Simulation summary

We ran scalar-relativistic r2SCAN on an isolated pair of neutral S and Fe atoms (lowest electronic state found, positive if the Fe end is positive) and found that its dipole moment (0.2 Å apart) is -5.14 D, its dipole moment (0.25 Å apart) is -4.29 D, its dipole moment (0.3 Å apart) is -4.37 D, its dipole moment (0.35 Å apart) is -3.35 D, its dipole moment (0.4 Å apart) is -1.82 D and its dipole moment (0.45 Å apart) is 5.00 D.
We ran PBE0-D3(BJ) on gaseous Ba(dmap)2 (dmap: 1-dimethylamino-2-propoxo) and found that its dipole moment is 4.81 D, its HOMO energy is -5.68 eV, its calculated HOMO-LUMO gap is 4.91 eV, its zero-point energy is 896.6 kJ/mol, its standard entropy at 298 K is 599 J/(mol K) and its harmonic wavenumber of the strongest infrared band is 2969 cm-1.
When the isolated neutral Ne–Pt diatomic system (lowest state identified, negative values mean the platinum end is negative) is calculated with scalar-relativistic r2SCAN, the dipole moment (1.2 Å apart) is -3.17 D, the dipole moment (1.3 Å apart) is -2.55 D, the dipole moment (1.4 Å apart) is -2.07 D, the dipole moment (1.5 Å apart) is -1.69 D, the dipole moment (1.6 Å apart) is -1.39 D and the dipole moment (1.8 Å apart) is -0.95 D.
We ran scalar-relativistic r2SCAN on the isolated neutral Na–Ti diatomic system (lowest state identified, negative values mean the titanium end is negative) and found that its dipole moment (2.6 Å apart) is -1.23 D.
We ran ωB97M-V without VV10//ωB97X-D3(BJ) on gaseous LaH(NHMe)2 (name: hydridobis(methylamido)lanthanum) and found that its dipole moment is 2.84 D.
We ran PBE0-D3(BJ) on gaseous ReCl5 and found that its dipole moment is 0.00 D, its HOMO energy is -7.81 eV, its calculated HOMO-LUMO gap is 3.21 eV, its zero-point energy is 17.8 kJ/mol, its standard entropy at 298 K is 405 J/(mol K) and its harmonic wavenumber of the strongest infrared band is 364 cm-1.
We ran PBE0-D3(BJ) on gaseous MoI4 and found that its dipole moment is 0.00 D, its HOMO energy is -6.75 eV, its calculated HOMO-LUMO gap is 3.10 eV, its zero-point energy is 7.2 kJ/mol and its standard entropy at 298 K is 429 J/(mol K).
When gaseous VO(OH)3 is calculated with PBE0-D3(BJ), the dipole moment is 1.60 D, the HOMO energy is -9.21 eV, the calculated HOMO-LUMO gap is 6.94 eV, the zero-point energy is 116.8 kJ/mol, the standard entropy at 298 K is 327 J/(mol K) and the harmonic wavenumber of the strongest infrared band is 3908 cm-1.
When gaseous Nb2(C6H7P)4Cl8 (C6H7P has SMILES Pc1ccccc1) (from the crystal with space group Pbca, 4 formula units per primitive cell) is calculated with rev-vdW-DF2, the dipole moment is 0.05 D, the mean Nb-Cl bond length is 2.530 Å, the mean Nb-P bond length is 2.623 Å and the mean bridged Nb-Nb distance is 2.787 Å.
We ran PBE0-D3(BJ) on gaseous [Pb(NEt2)2]2 and found that its dipole moment is 0.48 D, its HOMO energy is -5.16 eV, its calculated HOMO-LUMO gap is 4.51 eV, its zero-point energy is 1454.2 kJ/mol, its standard entropy at 298 K is 853 J/(mol K) and its harmonic wavenumber of the strongest infrared band is 3114 cm-1.
We ran scalar-relativistic r2SCAN on the isolated neutral H–Sn diatomic system (lowest state identified, negative values mean the tin end is negative) and found that its dipole moment (0.05 Å apart) is -0.02 D, its dipole moment (0.07 Å apart) is 0.03 D, its dipole moment (0.1 Å apart) is 0.06 D, its dipole moment (0.125 Å apart) is 0.07 D, its dipole moment (0.15 Å apart) is 0.06 D and its dipole moment (0.2 Å apart) is 0.07 D.
When gaseous B(allyl)Cl2 is calculated with PBE0-D3(BJ), the dipole moment is 1.14 D, the HOMO energy is -7.57 eV, the calculated HOMO-LUMO gap is 6.22 eV, the zero-point energy is 201.8 kJ/mol, the standard entropy at 298 K is 364 J/(mol K) and the harmonic wavenumber of the strongest infrared band is 926 cm-1.
When an isolated pair of neutral Be and Xe atoms (lowest electronic state found, positive if the Xe end is positive) is calculated with scalar-relativistic r2SCAN, the dipole moment (0.4 Å apart) is 2.87 D, the dipole moment (0.45 Å apart) is 2.82 D, the dipole moment (0.5 Å apart) is 3.91 D, the dipole moment (0.6 Å apart) is 1.05 D, the dipole moment (0.7 Å apart) is -0.72 D and the dipole moment (0.8 Å apart) is 0.35 D.
When gaseous SiBr3I is calculated with ωB97X-D3(BJ), the dipole moment is 0.38 D.
We ran ωB97M-V without VV10//ωB97X-D3(BJ) on gaseous Mo(NtBu)2 (name: bis(tert-butylimido)molybdenum) (remark: a ground state's spin is unsure) and found that its dipole moment is 0.62 D.
When an isolated pair of neutral Mn and Y atoms (lowest electronic state found, positive if the Y end is positive) is calculated with scalar-relativistic r2SCAN, the dipole moment (0.25 Å apart) is 4.40 D, the dipole moment (0.3 Å apart) is 2.82 D, the dipole moment (0.35 Å apart) is 2.85 D, the dipole moment (0.4 Å apart) is 2.47 D, the dipole moment (0.45 Å apart) is 1.55 D and the dipole moment (0.5 Å apart) is -1.07 D.
We ran scalar-relativistic r2SCAN on the isolated neutral S–Pd diatomic system (lowest state identified, negative values mean the palladium end is negative) and found that its dipole moment (0.6 Å apart) is 0.47 D, its dipole moment (0.7 Å apart) is 2.20 D, its dipole moment (0.8 Å apart) is 4.99 D, its dipole moment (0.9 Å apart) is 0.36 D, its dipole moment (1 Å apart) is 0.82 D and its dipole moment (1.1 Å apart) is -0.06 D.
When gaseous Nb((CH3)3CNH)(N(CH3)2)3Cl is calculated with ωB97X-D3(BJ), the dipole moment is 4.53 D.
We ran ωB97M-V without VV10//ωB97X-D3(BJ) on gaseous Cu(acac)(CNMe) (name: (acetylacetonato)(methyl isocyanide)copper) and found that its dipole moment is 5.25 D.
When gaseous Sn(SiCl3)Cl3 is calculated with PBE0-D3(BJ), the dipole moment is 2.38 D, the HOMO energy is -8.77 eV, the calculated HOMO-LUMO gap is 6.14 eV, the zero-point energy is 25.9 kJ/mol, the standard entropy at 298 K is 485 J/(mol K) and the harmonic wavenumber of the strongest infrared band is 613 cm-1.
When gaseous Rh(acac)(C2H4) (name: (acetylacetonato)(ethylene)rhodium) is calculated with ωB97M-V without VV10//ωB97X-D3(BJ), the dipole moment is 1.58 D.
We ran ωB97M-V without VV10//ωB97X-D3(BJ) on gaseous InBr3(py) (name: tribromo(pyridine)indium) and found that its dipole moment is 8.44 D.
We ran PBE0-D3(BJ) on gaseous PbF2 and found that its dipole moment is 4.92 D, its HOMO energy is -9.09 eV, its calculated HOMO-LUMO gap is 6.26 eV, its zero-point energy is 7.4 kJ/mol, its standard entropy at 298 K is 292 J/(mol K) and its harmonic wavenumber of the strongest infrared band is 524 cm-1.
When gaseous Zr(NMe2)3(acac) (acac: acetylacetonato) is calculated with PBE0-D3(BJ), the dipole moment is 2.94 D, the HOMO energy is -5.38 eV, the calculated HOMO-LUMO gap is 3.85 eV, the zero-point energy is 937.0 kJ/mol, the standard entropy at 298 K is 680 J/(mol K) and the harmonic wavenumber of the strongest infrared band is 1660 cm-1.